Calculated properties

We ran transition-state theory on optB88-vdW//r2SCAN+rVV10 (no better than guessing on published processes) on the initial uptake of MoF6 after the inhibitor bis(dimethylamino)dimethylsilane (100 Pa; a layer with a one-molecule gap in each cell wherever it stays) on bare W(110) versus amorphous Si3N4 with 4.3 NH2 and 4.3 NH per nm² (precursor at 10 Pa) (remark: r2SCAN+rVV10 missed its lab check on sticking probabilities; first steps on ideal surfaces, not a film's selectivity; one patch of a glass that a learned potential made; the limits are for a further step that takes 1 s or no time; the slab has a lower form; this approach missed its lab check on selectivity; uptake on W(110) may be too high) and found that its lower bound on the orders of magnitude by which uptake is faster on W(110) than on Si$_3$N$_4$ at 550 °C is 1.4 and its upper bound for the uptake rate on W(110) relative to that on Si$_3$N$_4$, as log10, at 550 °C is 2.4.